Calculated properties

Compound & Symmetry & Functional & Result & lab value \\
\hline
BaGeO3 & P-62m & r²SCAN & ion-clamped dielectric constant 3.01; ε$_{0}$ − ε$_{∞}$ 5.92; refractive index n 1.74; Δn 0.101; sub-gap reflectivity R 0.072; electronic dipole polarizability 8.63 Å³ per formula unit & BaGeO3 (hexagonal): refractive index 1.678 (at 589 nm, least principal value) \\
copper cadmium germanium sulfide & I-42m, #121 & r²SCAN & ion-clamped dielectric constant 8.14; ε$_{0}$ − ε$_{∞}$ 2.70; refractive index n 2.85; Δn 0.112; sub-gap reflectivity R 0.231; electronic dipole polarizability 26.6 Å³ per formula unit & - \\
CoPt$_{3}$O$_{6}$ & Cmmm, #65 & r2SCAN+U and PBEsol+U & ion-clamped dielectric constant 13.4; ε$_{0}$ − ε$_{∞}$ 3.71; refractive index n 3.66; Δn 1.023; sub-gap reflectivity R 0.326; electronic dipole polarizability 21.5 Å³ per formula unit & - \\
TaMnCoGa & F-43m & HSE & ion-clamped dielectric constant 22.9; refractive index n 4.78; Δn 0.000; sub-gap reflectivity R 0.428; electronic dipole polarizability 10.7 Å³ per formula unit & - \\
BOS & P1, #1 & HSE & ion-clamped dielectric constant 3.81; refractive index n 1.95; Δn 0.751; sub-gap reflectivity R 0.104; electronic dipole polarizability 5.09 Å³ per formula unit & - \\
Zr$_{2}$Ni$_{2}$AlSb & I-42d, #122 & r²SCAN & ion-clamped dielectric constant 20.2; ε$_{0}$ − ε$_{∞}$ 5.79; refractive index n 4.49; Δn 0.005; sub-gap reflectivity R 0.404; electronic dipole polarizability 22.6 Å³ per formula unit & - \\
Ba$_{3}$ThSe$_{7}$ & Imm2, #44 & HSE & ion-clamped dielectric constant 5.68; refractive index n 2.38; Δn 0.064; sub-gap reflectivity R 0.167; electronic dipole polarizability 50.4 Å³ per formula unit & - \\
LaCu3Fe4O12 & Im-3 & HSE & ion-clamped dielectric constant 7.54; refractive index n 2.75; Δn 0.000; sub-gap reflectivity R 0.217; electronic dipole polarizability 33.5 Å³ per formula unit & - \\